Calculated properties

Compound	Space group	System	Method	Remark	E_f [eV]
Sr₅Pb₃F	Fmmm	neutral interstitial F (Fᵢ), 36-atom cell, from the pure elements	N12	doubtful: it includes the strain energy of another functional's geometry	-4.63
Hf4IrZn3	Pmmm	neutral N interstitial, 32-atom cell, from the pure elements	r²SCAN+SOC	doubtful: it includes the strain energy of another functional's geometry	-1.87
Ga₄NP₂As	Pmm2	neutral As vacancy (VAs), 32-atom cell, from the pure elements	r²SCAN+SOC	-	2.55
CaCu₆Al₆	C2/m	neutral Al vacancy (VAl) (site 3 of 3), 26-atom cell, from the pure elements	r²SCAN	-	1.95
Sc3In2Al	P4/mmm	neutral Sc-on-In antisite, 24-atom cell, from the pure elements	LDA	-	0.88
BaMgBiH	P3m1	neutral Bi interstitial, 32-atom cell, from the pure elements	PET-OMat-S (machine-learned potential)	-	2.85
ZrPdIn5	P4/mmm	neutral Pd vacancy, 28-atom cell, from the pure elements	LDA	doubtful: it includes the strain energy of another functional's geometry	1.64
sodalite-type Cd₄Al₆O₁₂S	-	neutral Cd vacancy (VCd), 46-atom cell, from the pure elements	r²SCAN	-	6.61